[r2SCAN] SrCu3O4 (Cmmm): rms displacement at 298 K (Sr, a) = 0.086 Å, rms displacement at 298 K (Sr, b) = 0.088 Å, rms displacement at 298 K (Sr, c) = 0.087 Å, rms displacement at 298 K (Cu, a) = 0.063 Å, rms displacement at 298 K (Cu, b) = 0.063 Å, rms displacement at 298 K (Cu, c) = 0.120 Å
[r2SCAN] Ta5Ge3 (#140), at T = 300 K (remark: metallic, and in good metals electrons carry most of the heat; the lattice part leaves out scattering by electrons, so may be too high): electronic thermal conductivity by Wiedemann Franz at 300 K = 22 W/(m K), lattice thermal conductivity (a) = 7.4 W/(m K), lattice thermal conductivity (b) = 7.4 W/(m K), lattice thermal conductivity (c) = 6.6 W/(m K)